Computed values

Formula & Symmetry & System & Theory & Remark & Result \\
\hline
InSe & - & 2D slab & r²SCAN & - & electron affinity 4.3 eV \\
cubic BiScO3 & #221 & - & PBEsol & doubtful & energy relative to the P3m1 structure 155.4 meV/atom \\
AgPO3 & R-3c & - & PBE & doubtful & density of states within about 0.2 eV of the Fermi level 0.197 states/eV per atom \\
hexagonal Zr2Fe3Ga & #194 & - & r²SCAN & - & calculated band gap 0.0 eV \\